Simulation summary

* β-Si<sub>3</sub>N<sub>4</sub>, Si<sub>N</sub>–Si<sub>N</sub> center, charge +1, spin 1/2, on the N site with 3 Si at a mean 1.73 Å and the N site with 3 Si at a mean 1.73 Å, about C3 symmetry, nucleus: N with 3 Si at 1.78 Å, 5.29 Å from the atom with the most spin: r2SCAN on HSE06 geometries (remark: this charge is never the stable one; in a test radical the isotropic part was over 25% off the all-electron value) isotropic hyperfine parameter A<sub>iso</sub> of ¹⁴N 9.70 MHz, dipolar hyperfine coupling T of ¹⁴N (A∥ = A<sub>iso</sub> + 2T) 3.57 MHz
* amorphous mixed oxide of indium, gallium and zinc in the atomic proportions 2:1:2, Zn atom (bonded to 4 O at 1.92 to 2.07 Å), quenched structure 6, no defects: r2SCAN with semicore states (remark: such values missed their lab check; a learned potential made the glass) nuclear quadrupole coupling constant C_Q of ⁶⁷Zn -16.9 MHz